DFT results

## Cu (Fm-3m, cubic), B-N interstitial pair, supercell of 108 sites, d(B–N) = 1.37 Å, 3 host neighbors in common, CN(B–Cu) = 6, CN(N–Cu) = 4
PBEsol on rescaled r2SCAN geometries results
remark: not checked against measurements; the lone B has another site of nearly the same energy
binding energy (positive if they attract): 0.271 eV

## Al (Fm-3m), Ti-N pair (Ti on Al's site and interstitial N), 108-site supercell, 1.92 Å apart, sharing 3 host neighbours, N beside 3 Al
r2SCAN results
remark: not checked against measurements; the interaction reaches far, so further shells and periodic images may matter
binding energy (positive if they attract): -0.138 eV

## Ag (Fm-3m, cubic), pair of substitutional In and Pd atoms on the Ag sublattice, 108-site supercell, pair separation 2.79 Å, lattice-site separation 2.90 Å, 4 common host neighbors
RPBE on rescaled r2SCAN geometries results
remark: the same calculation in r2SCAN missed its lab check on indium's pairs in Cu and Ag
binding energy (positive if they attract): 0.094 eV

## lone Pd atom on free-standing graphene with a single C vacancy, strained by +4% biaxially
RPBE on r2SCAN+rVV10 geometries results
remark: the same calculation in r2SCAN+rVV10 missed its lab check
binding energy (at its deepest site, against the free atom, positive if bound): 5.41 eV
energy relative to an adatom on the pristine sheet (at its deepest site): -4.52 eV

## Pb adatom on a free-standing 1H-NbS2 monolayer containing a single top-layer S vacancy
RPBE on rev-vdW-DF2 geometries results
remark: the same calculation in r2SCAN+rVV10 missed its lab check
binding energy (at its deepest site, against the free atom, positive if bound): 2.91 eV
energy relative to the free atom (at the transition state for passing through): 2.19 eV
energy relative to an adatom on the pristine sheet (at its deepest site): 0.43 eV
energy relative to an adatom on the pristine sheet (at the transition state for passing through): 5.53 eV

## one Pd atom on suspended single-layer 1T-HfSe2 with a closest-spaced pair of V_Se, one per face
r2SCAN+rVV10 results
remark: this method missed its lab check; the empty opening is metastable
binding energy (at its deepest site, against the free atom, positive if bound): 5.53 eV
energy relative to the free atom (at the transition state for passing through): -4.57 eV
energy relative to bulk Pd (at its deepest site): -1.09 eV
energy relative to bulk Pd (at the transition state for passing through): -0.13 eV
energy relative to an adatom on the pristine sheet (at its deepest site): -1.92 eV
energy relative to an adatom on the pristine sheet (at the transition state for passing through): -0.96 eV

## one Pb atom on suspended single-layer 1H-MoS2 with two vertically aligned S vacancies, one per face
rev-vdW-DF2 on r2SCAN+rVV10 geometries results
remark: the same calculation in r2SCAN+rVV10 missed its lab check
binding energy (at its deepest site, against the free atom, positive if bound): 3.05 eV
energy relative to the free atom (at the transition state for passing through): 1.53 eV
energy relative to an adatom on the pristine sheet (at its deepest site): -1.89 eV
energy relative to an adatom on the pristine sheet (at the transition state for passing through): 2.69 eV

## isolated Sb atom on substrate-free 1H-WSe2 single layer with two side-by-side through-thickness Se divacancies
r2SCAN+rVV10 results
remark: this method missed its lab check
binding energy (at its deepest site, against the free atom, positive if bound): 3.23 eV
energy relative to the free atom (at the transition state for passing through): -1.62 eV
energy relative to bulk Sb (at its deepest site): -0.44 eV
energy relative to bulk Sb (at the transition state for passing through): 1.17 eV
energy relative to an adatom on the pristine sheet (at its deepest site): -2.98 eV
energy relative to an adatom on the pristine sheet (at the transition state for passing through): -1.37 eV

## isolated Li atom on defective free-standing ML 1T-PtSe2 (one V_Se, upper Se sublayer)
r2SCAN+rVV10 results
remark: this method missed its lab check
binding energy (at its deepest site, against the free atom, positive if bound): 2.86 eV
energy relative to the free atom (at the transition state for passing through): -1.68 eV
energy relative to bulk Li (at its deepest site): -1.24 eV
energy relative to bulk Li (at the transition state for passing through): -0.06 eV
energy relative to an adatom on the pristine sheet (at its deepest site): -0.77 eV
energy relative to an adatom on the pristine sheet (at the transition state for passing through): 0.41 eV

## one Pt atom on a free-standing 1H-TaS2 sheet with an O impurity on one S site of the upper surface
r2SCAN+rVV10 on rev-vdW-DF2 geometries results
remark: this method missed its lab check; noisy, as this method makes the sheet falsely magnetic
binding energy (at its deepest site, against the free atom, positive if bound): 4.66 eV
energy relative to the free atom (at the transition state for passing through): -2.00 eV
energy relative to an adatom on the pristine sheet (at its deepest site): -0.93 eV
energy relative to an adatom on the pristine sheet (at the transition state for passing through): 1.73 eV

## lone cesium adatom on suspended monolayer 1H-WSe2 with a tungsten monovacancy
r2SCAN+rVV10 results
remark: this method missed its lab check
binding energy (at its deepest site, against the free atom, positive if bound): 3.15 eV
energy relative to the free atom (at the transition state for passing through): 1.93 eV
energy relative to bulk Cs (at its deepest site): -2.37 eV
energy relative to bulk Cs (at the transition state for passing through): 2.71 eV
energy relative to an adatom on the pristine sheet (at its deepest site): -1.69 eV
energy relative to an adatom on the pristine sheet (at the transition state for passing through): 3.40 eV

## Ga adatom on a free-standing 1H-WS2 monolayer containing a single top-layer S vacancy
r2SCAN+rVV10 results
remark: this method missed its lab check
binding energy (at its deepest site, against the free atom, positive if bound): 2.28 eV
energy relative to the free atom (at the transition state for passing through): 3.31 eV
energy relative to bulk Ga (at its deepest site): 0.75 eV
energy relative to bulk Ga (at the transition state for passing through): 6.34 eV
energy relative to an adatom on the pristine sheet (at its deepest site): -1.32 eV
energy relative to an adatom on the pristine sheet (at the transition state for passing through): 4.27 eV

## lone hafnium adatom on suspended monolayer 1H-MoS2 with a molybdenum monovacancy
r2SCAN+rVV10 results
remark: this method missed its lab check
binding energy (at its deepest site, against the free atom, positive if bound): 14.61 eV
energy relative to bulk Hf (at its deepest site): -7.92 eV
energy relative to an adatom on the pristine sheet (at its deepest site): -11.81 eV

## isolated Zr atom on a suspended pristine GaS monolayer
HSE06+rVV10 on r2SCAN+rVV10 geometries results
remark: the same calculation in r2SCAN+rVV10 missed its lab check; the atom pulls one of the sheet's from its place; a lower state that displaces an atom of the sheet isn't counted
binding energy (at its deepest site, against the free atom, positive if bound): 3.27 eV

## individual Fe atom on substrate-free graphene with an isolated C monovacancy
rev-vdW-DF2 on r2SCAN+rVV10 geometries results
remark: the same calculation in r2SCAN+rVV10 missed its lab check
binding energy (at its deepest site, against the free atom, positive if bound): 7.16 eV
energy relative to an adatom on the pristine sheet (at its deepest site): -6.62 eV

## one yttrium atom on an unsupported, defect-free monolayer of 1T-SnS2
RPBE on r2SCAN+rVV10 geometries results
remark: the same calculation in r2SCAN+rVV10 missed its lab check; may not be converged
binding energy (at its deepest site, against the free atom, positive if bound): 7.02 eV